Computed values

| formula | symmetry | method | remark | ΔE_f [eV/atom] |
|---|---|---|---|---|
| Pb4SSe3 | Pmm2 | DFT-LDA | doubtful | -0.5 |
| GeZn2O3 | P3m1 | MACE-MPA-0 (machine-learned potential) | - | -1.3 |